Simulation summary

Task: estimate the rMGGAC result for aluminum on the gallium site in Zr5Ga3 (space group #193) (16.7% Al).
Answer: DOS near EF (about ±0.4 eV) 0.773 states/eV per atom

Q: What does LDA give for cobalt on the nickel site in ScNi2Zn10 (space group #2) (1 in 4)?
A: The DOS near EF (about ±0.4 eV) is 0.486 states/eV per atom.

Task: estimate the LDA result for La5Ge2Te (space group #69).
Answer: DOS near EF (about ±0.4 eV) 1.111 states/eV per atom

Task: estimate the r2SCAN+rVV10 result for cobalt on the chromium site in alpha-TiCr2 (6.25% Co).
Answer: DOS near EF (about ±0.4 eV) 0.671 states/eV per atom

Q: What does HSE06 give for bismuth on the cobalt site in TiCoGe (space group #157) (1 in 9) (remark: doubtful: it relaxed to a cell whose proportions differ from the given one's by over 8%)?
A: The DOS near EF (about ±0.4 eV) is 0.336 states/eV per atom, the spin polarisation near the Fermi level is 34.38 %, the net spin magnetization integrated over the cell is 13.82 μ_B and the maximum site-projected spin moment is 1.797 μ_B.

Q: What does r²SCAN give for Mo2As3P (space group #1)?
A: The DOS near EF (about ±0.4 eV) is 0.209 states/eV per atom and the mixing energy relative to MoP2 and MoAs2 in the Cmc21 structure is 19.83 meV atom⁻¹.

Q: What does optPBE-vdW give for Ni7B3 (space group #186)?
A: The DOS near EF (about ±0.4 eV) is 0.581 states/eV per atom.

Task: estimate the HSE06 result for neutral interstitial silicon in Sn3Ge3Si (space group #44) (28-atom cell).
Answer: DOS near EF (about ±0.4 eV) 0.141 states/eV per atom

Q: What does LAK give for iron on the aluminum site (site 1 of 7) in Co3Ni4Al7 (space group #99) (14.3% Fe) (remark: doubtful: the cells may be in different spin or electronic states, so their differences needn't come from the stated change)?
A: The DOS near EF (about ±0.4 eV) is 0.507 states/eV per atom and the net spin magnetization integrated over the cell is 6.369 μ_B.

Task: estimate the HSE06 result for Pd substituting for Cu in SrCuO2 (space group Cmcm) (1 in 8).
Answer: DOS near EF (about ±0.4 eV) 0.130 states/eV per atom

Q: What does MS1 give for gold on the tin site in Ti5Sn3 (space group #193) (1 in 12)?
A: The DOS near EF (about ±0.4 eV) is 0.821 states/eV per atom.

Task: estimate the r2SCAN+SOC result for lanthanum on the calcium site (12-fold site) in Ca3Pd9B2Ge (space group #147) (1 in 9).
Answer: DOS near EF (about ±0.4 eV) 0.322 states/eV per atom

Q: What does TPSS give for La substituting for Y in Mg3Y3Pt2Al (space group P31m) (1 in 9)?
A: The DOS near EF (about ±0.4 eV) is 0.680 states/eV per atom.

Q: What does HSE12s give for V6CrMo4In (space group #44)?
A: The DOS near EF (about ±0.4 eV) is 0.618 states/eV per atom.

Task: estimate the r2SCAN+D3(BJ) result for Pt2Cu4Al9 (space group #146).
Answer: DOS near EF (about ±0.4 eV) 0.217 states/eV per atom

Task: estimate the HSE06 result for YB2C2 (space group #140).
Answer: DOS near EF (about ±0.4 eV) 0.150 states/eV per atom

Task: estimate the r2SCAN+D3(BJ) result for 4Hb-tantalum disulfide.
Answer: DOS near EF (about ±0.4 eV) 0.524 states/eV per atom

Q: What does r²SCAN give for chromium on the vanadium site in V2MoSi (space group #131) (1 in 16) (remark: doubtful: the average over energy may be far from the value at the Fermi level itself, and can even change the other way)?
A: The DOS near EF (about ±0.4 eV) is 0.645 states/eV per atom.

Task: estimate the HSE06 result for strontium mononitride (space group #12).
Answer: DOS near EF (about ±0.4 eV) 0.344 states/eV per atom

Task: estimate the BEEF-vdW result for Sn substituting for V in 1T-VSe2 (space group P-3m1) (1 in 9) (remark: not the ground state; doubtful).
Answer: DOS near EF (about ±0.4 eV) 0.695 states/eV per atom

Q: What does r2SCAN+SOC give for CaIrB (space group #12)?
A: The DOS near EF (about ±0.4 eV) is 0.281 states/eV per atom.

Q: What does r2SCAN+rVV10 give for a neutral nickel vacancy in RuNi2Cu (space group #187) (36-atom cell)?
A: The DOS near EF (about ±0.4 eV) is 1.111 states/eV per atom.

Q: What does r2SCAN+rVV10 give for a neutral aluminum vacancy (12-fold site) in NbCoAl5 (space group #123) (28-atom cell)?
A: The DOS near EF (about ±0.4 eV) is 0.376 states/eV per atom.

Q: What does PBEsol give for Sc2Te (space group #139)?
A: The DOS near EF (about ±0.4 eV) is 0.915 states/eV per atom.

Q: What does MS-PBEl give for barium on the lanthanum site (6-fold site) in La3RuTe2 (space group #139) (1 in 15)?
A: The DOS near EF (about ±0.4 eV) is 0.489 states/eV per atom.

Q: What does MGGAC give for Ga substituting for Si in Pd3Ni3GeSi2 (space group P31m) (1 in 6)?
A: The DOS near EF (about ±0.4 eV) is 0.299 states/eV per atom.

Task: estimate the OFR2 result for Fe3Pd2Pt2Ni2 (space group #8).
Answer: DOS near EF (about ±0.4 eV) 0.816 states/eV per atom, spin polarisation near the Fermi level -54.28 % and maximum site-projected spin moment 3.168 μ_B

Q: What does HISS give for Zr3C2O (space group C2/m)?
A: The DOS near EF (about ±0.4 eV) is 0.213 states/eV per atom.

Task: estimate the HSE06 result for a neutral vanadium-on-cobalt antisite defect (next to 8 Si) in VCo3Si5 (space group #119) (36-atom cell).
Answer: DOS near EF (about ±0.4 eV) 0.254 states/eV per atom

Task: estimate the TM result for tungsten on the tantalum site in TaNbMo2C2 (space group #156) (1 in 4).
Answer: DOS near EF (about ±0.4 eV) 0.395 states/eV per atom

Task: estimate the LAK result for cadmium on the platinum site in NbPt2 (space group #71) (1 in 18).
Answer: DOS near EF (about ±0.4 eV) 0.506 states/eV per atom

Q: What does PBEsol give for ZrPd2P2 (space group #164)?
A: The DOS near EF (about ±0.4 eV) is 0.550 states/eV per atom.